Simulation summary

At the DD-PBE0 on HSE06 geometries level, N on C's site next to a vacancy of Si in 3C-SiC in F-43m (3C polytype, charge 0, spin 3/2, about C3v symmetry, nucleus: C with 4 Si at 1.88 to 1.90 Å, 2.91 Å from the atom with the most spin, mean of 6 alike) (remark: a state with opposed spins is lower; not HSE06's ground state) shows an isotropic HFCC for ¹³C of 5.81 MHz, an axial component b of the carbon-13 hyperfine tensor (A∥ = a + 2b) of 1.56 MHz and a N↑ − N↓ in the atom's Voronoi cell of 0.042 electrons.